Ca3PtSn3Ge2 in P-62m by r2SCAN -> average QTAIM atomic volume of Ca 14.4 Å^3, average QTAIM atomic volume of Pt 26.8 Å^3, average QTAIM atomic volume of Sn 27.0 Å^3, average QTAIM atomic volume of Ge 31.4 Å^3
tetragonal Ga4Ti2Sc in I4/mmm by r2SCAN -> plasma frequency ω_p 2.88 eV, v_F,rms 3.27 ×10⁵ m/s, resistivity–mean free path product (ρλ) 20.6 ×10⁻¹⁶ Ω m², ħω_p,min 2.83 eV, largest intraband plasma frequency 2.96 eV, ρ × λ (best axis) 20.6 ×10⁻¹⁶ Ω m²
CsSm2Ag3Te5 in Cmcm by r2SCAN+rVV10 shifted to the HSE06 gap -> n_a(589 nm) 3.68, index of refraction for b-polarized light (589 nm) 3.56, refractive index n_c at 589 nm 3.76
triclinic Cr3CoP6Te2O24 in P1 by r2SCAN+U -> modulus of rigidity (G) 39.7 GPa, Young's modulus E 96.9 GPa, transverse contraction ratio 0.22, calculated density 3.82 g/cc, B 56.5 GPa, A_U 0.77
Y5Si2Bi2 in Cmce by r2SCAN+rVV10 -> yttrium 4d density of states at the Fermi energy per eV per yttrium atom 0.93, silicon 3p density of states at the Fermi energy per eV per silicon atom 0.069, bismuth 6s density of states at the Fermi energy per eV per bismuth atom 0.007, bismuth 6p density of states at the Fermi energy per eV per bismuth atom 0.067
Na5P3O10·6H2O in P-1 by r2SCAN+rVV10 -> modulus of rigidity (G) 14.8 GPa, Young's modulus E 39.2 GPa, transverse contraction ratio 0.33, calculated density 2.16 g/cc, B 37.6 GPa, A_U 0.68; vs observed: density 2.1 g/cm³ (triclinic, single crystal)
orthorhombic AgYLa in Cmcm by r2SCAN -> CIELAB lightness L* 80, CIELAB a* -1, CIELAB b* 1, CIELAB chroma C* 1
tetragonal Ir3Ti2Zr in P4/mmm by r2SCAN -> calculated E_g (with SOC) 0.00 eV